Calculated properties

Compound & Space group & System & Functional & Remark & Result \\
\hline
reaction Zr(CH3O)(MeCp)2(CH3)* → Zr(MeCp)2(CH3)* + CH3O* on Al-terminated D023-ZrAl3(110) & - & - & RPBE//rev-vdW-DF2 & the barrier may be too low, as DFT didn't follow the whole path; the reactant is unbound in this method, so this means little & activation barrier from the adsorbed reactant 0.73 eV \\
the reaction cyclo[CH2CH2CH2CH2CHCH]* → cyclo[CH2CH2CH2CHCHCH]* + H* on Si-terminated hexagonal MoSi2(10-11) & - & - & harmonic transition-state theory on optB88-vdW//rev-vdW-DF2 & the same calculation in rev-vdW-DF2 missed its lab check on barriers & log10 of the forward rate constant in s⁻¹ (200 °C) -1.3; log10 of the forward rate constant in s⁻¹ (300 °C) 1.2; log10 of the forward rate constant in s⁻¹ (400 °C) 3.0; log10 of the backward rate constant in s⁻¹ (300 °C, per site at unit coverages) 3.4; log10 of the reaction probability per collision from the gas (300 °C) -5.1 \\
C_O defect near the interface between amorphous SiO2 and the amorphous InGaZnO4 beneath it & - & within non-crystalline InGaZnO4, 2.5 Å from interface no. 2 & HSE06 & one site in one model; one charge is only metastable; the glass itself may hold the carrier; includes a wider rearrangement of the stack; an unsure charge correction; this method missed its lab check & transition level above valence band of amorphous InGaZnO4 (+6/+5) 3.58 eV \\
ligand redistribution Ga(C2H5)3(g) + SiCl(CH3)3(g) → Ga(C2H5)2Cl(g) + Si(CH2CH3)(CH3)3(g) & - & - & ωB97X-D3(BJ) & - & reaction entropy at 298 K and 1 bar 6.4 J/(mol K); zero-point contribution to the reaction enthalpy 3.3 kJ/mol \\
4H-SiC & - & P incorporated on the C sublattice adjacent to P incorporated on the Si sublattice (P_C–P_Si), 4H, charge state +1, S = 1/2, hexagonal C and quasi-cubic Si sites, approximately Cs symmetry & r2SCAN on HSE06 geometries & this charge is never the stable one & net spin on all the C atoms 0.27 electrons; net spin on all the P atoms 0.35 electrons; net spin on all the Si atoms 0.38 electrons \\
ZrN & Fm-3m & In on N's site, rich limits set by the pure elements or spontaneous vacancies, ignoring other compounds & optB86b-vdW on r2SCAN geometries & not checked against measurements & solution energy (Zr-rich, In from bulk In) 6.78 eV; solution energy (N-rich, In from bulk In) 9.60 eV \\
Mg at the Ir/TaN coincidence phase boundary, (111) plane of Ir against the Ta-terminated (0001) plane of WC-type TaN & - & solute coverage 1 atom per 1.02 nm², 16:13 coincidence cell, 13.9° rotation, TaN strained 2.7% and 2.7% & PBEsol & the same calculation in r2SCAN missed its lab check; an idealized interface, with no sites tried inside the TaN; the conductor would break within itself first & Rice-Wang change in the work of separation per solute atom (negative if embrittling) (solute on the TaN fracture surface) -0.03 eV \\
surface reaction Ir(cyclo[CCHCHCHCH])(C2H4)2(ads) → Ir(C2H4)2(ads) + cyclo[CCHCHCHCH](ads) on IrAl(110) with Al/Ir termination & - & - & harmonic transition-state theory on RPBE//rev-vdW-DF2 & an adsorbate's ring lies on the surface, and has nearly left its metal & log10 of the forward rate constant in s⁻¹ (200 °C) 8.0; log10 of the forward rate constant in s⁻¹ (300 °C) 9.0; log10 of the forward rate constant in s⁻¹ (400 °C) 9.8 \\
Al2MgO4 spinel & - & Nb incorporated on the Al sublattice (Nb_Al) & DD-RSH-CAM & - & distance from the Nb atom to its nearest neighbour, O (charge -1) 2.18 Å; displacement of the Nb atom from the lattice site (charge -1) 0.00 Å \\
diamond cubic Si & Fd-3m & Ti on a lattice site (Ti_Si) & HSE06 & this method missed its lab check & highest stable charge 0.00 e; lowest stable charge -1 e \\
phosphosilicate glass with one P to eight Si (modelled as Si32P4O74) & - & reaction P-O + H2S → P-SH + H-O of one molecule with one P-O bond, at one 1.56 Å bond picked as typical, with the attacked P bonded to 4 O, and the leaving O to 1 P and 1 Si at an angle of 153° to the bond & r2SCAN+rVV10 & the glass is a bond-switching model & zero-point correction to the energy of the molecule beside the bond before it reacts (relative to the free gas and the empty glass) 0.11 eV; zero-point correction to the reaction energy (from the free gas and the empty glass) 0.16 eV \\
Ga replacing As near the interface between an Al2O3 overlayer and cation-terminated In0.5Ga0.5As(001) & - & depth 2.6 Å into In0.5Ga0.5As from interface 1 (top cation-terminated In0.5Ga0.5As(001)/Al2O3 interface), bonded to 2 Ga and 2 In & HSE06 & one site in one model; its depth differs with its charge; this method missed its lab check & isotropic Ga-69 hyperfine coupling of the atom with the most spin (charge state +1) 1532.2 MHz \\
AlN(10-10), with one F on each top Al and one H on each top N & - & Si atom (in ClH2Si; bonded to 2 H and Cl, and to F of the surface) of reacted SiH2Cl2 (split into ClFH2Si (with F from the slab, with no bond to the surface) and Cl (on Al)), adsorption density 1.08 nm⁻² & r2SCAN on r2SCAN+rVV10 geometries & other products may be lower & Bader charge of Si (ground state) 2.86 e; Bader charge of Si (with the core hole, counting its charge) 2.32 e; adsorbate's gain of Bader electrons with the core hole (which overstates the charge transfer) 0.19 \\
rhombohedral YOF & - & Bi incorporated on the Y sublattice (Bi_Y) & DD-RSH-CAM & a charge may not be stable & emission width at 300 K (electron capture at charge +1) 0.74 eV \\
third transition state in the aqueous oxidation of the Si-Si bond of SiF3-SiH2PH2 (a cluster model of phosphorus-doped silicon) by H2O2 & - & 3 further explicit waters, etchant at 1 mol/L, multistep oxidation; at this point: Si-O forms, Si-Si breaks, O-O breaks and H transfer & B3LYP-D4/C-PCM & - & Si-Si distance (bond to the leaving group) 2.455 Å; magnitude of the imaginary frequency 408 cm-1 \\
RuSi & Pm-3m & Cr incorporated on the Ru sublattice (Cr_Ru) & PBEsol on r2SCAN geometries & not checked against measurements; may not be converged with the cell's size & solution energy (against bulk Cr and bulk Ru) 0.77 eV \\
Nb4N3 & I4/mmm & Pt on Nb's site, the lowest of the inequivalent sites, rich limits set by the pure elements or spontaneous vacancies, ignoring other compounds & PBEsol on r2SCAN geometries & not checked against measurements & solution energy (Nb-rich, Pt from bulk Pt) 3.28 eV; solution energy (N-rich, Pt from bulk Pt) 1.24 eV \\
alpha-quartz SiO2 & P3221 & Ga on Si's site next to Mg on Si's site, charge 0, spin 1/2, about C1 symmetry, nucleus: Si with 4 O at 1.56 to 1.64 Å, 3.96 Å from the atom with the most spin & DD-PBE0 on HSE06 geometries & the isotropic part lacks core polarization & isotropic ²⁹Si hyperfine coupling a -0.11 MHz; axial ²⁹Si hyperfine coupling b (A∥ = a + 2b) -0.25 MHz \\
the gas-phase oxidative addition Ir(CH2CHCH2)(CO)3 + H2O → IrH(CH2CHCH2)(OH)(CO)3 & - & - & ωB97M-V//ωB97X-D3(BJ) & this method missed its lab check on transition metals' reaction enthalpies & reaction enthalpy at 298 K 64.8 kJ/mol; Gibbs energy of reaction at 100 °C and 1 bar 114.3 kJ/mol; Gibbs energy of reaction at 200 °C and 1 bar 127.7 kJ/mol; Gibbs energy of reaction at 300 °C and 1 bar 141.1 kJ/mol; Gibbs energy of reaction at 400 °C and 1 bar 154.2 kJ/mol \\
amorphous 2:1:3 indium-gallium-zinc oxide & - & O atom (bonded to 3 In and 1 Zn; 2.61 Å from the defect) at interstitial H (charge -1; as H on metal; nearest metals Zn at 1.7 Å, Zn at 1.8 Å, Zn at 1.9 Å, Ga at 3.5 Å and In at 3.5 Å) & LAK on r2SCAN geometries & such values missed their lab check; a learned potential made the glass; usually not the lowest form at this charge; includes a lasting rearrangement of the glass & quadrupole coupling C_Q of ¹⁷O 1.60 MHz \\
gas-phase reaction Al(Me-amd)3 → Al(Me-amd)2 + Me-amd & - & Me-amd: N,N'-dimethylacetamidinato & a collision-limit estimate on PBE0-D3(BJ) & not checked against measurements & log10 of an upper bound on the high-pressure rate constant in s⁻¹ (200 °C) -27.6; log10 of an upper bound on the high-pressure rate constant in s⁻¹ (300 °C) -19.0; log10 of an upper bound on the high-pressure rate constant in s⁻¹ (400 °C) -13.0 \\
Co substituting for Ti at the coincidence interface of C54 TiSi2(001) with Ti-terminated TiN(111) & - & 1 solute per 1.38 nm², 7:19 surface-cell coincidence, twist 4.2°, TiN strain -3.1% and -3.6%, axes set so that a < b < c & r2SCAN & this method missed its lab check; an idealized interface, with no sites tried inside the TiN; the host has moments that may be an artifact; the interface was relaxed in a higher electronic state; the fracture surfaces are metastable; the conductor would break within itself first & Rice-Wang change in the work of separation per solute atom (negative if embrittling) (solute on the TiSi2 fracture surface) -0.16 eV; change in the work of separation per area (solute on the TiSi2 fracture surface) -0.02 J/m² \\
ZnGaInO4 & P2/m & Mg incorporated on the Zn sublattice adjacent to N incorporated on the O sublattice (Mg_Zn–N_O), ordered cation arrangement, O site bonded to 2 Ga and 2 Zn at 2.03 Å on average, net magnetization 1 μB (q = 0), 0 μB (q = -1) & r2SCAN + one-dimensional multiphonon theory with HSE06 coupling & the pair isn't bound at some charges; from an extrapolated curve; other routes probably dominate; near or past the s-wave limit, so it only shows fast capture; depends on where the coupling is taken; such values missed their lab check badly, and real capture can be far faster & direct multiphonon capture cross-section at 300 K (hole capture at charge -1) 5.1e-13 cm² \\
zinc-blende ZnS(110), with one H2S for each top Zn, a third of them split into SH and H & - & band of the scissor of SH2 bonded to Zn (3 modes per cell) at the reacting site before the step S-H* + MoO2Cl2 → S-MoO2Cl* + HCl, 1.2 nm² cell & PBEsol & - & harmonic wavenumber (intensity-weighted mean) 1087 cm-1 \\